Within r2SCAN with semicore states, an In atom (bonded to 5 O at 2.04 to 2.33 Å) in amorphous-phase InGaZnO4 (non-defective cell, melt-quench realization 6) (remark: such values missed their lab check, which had only other elements; a learned potential made the glass) is found to have a quadrupole coupling C_Q of ¹¹⁵In of 321 MHz.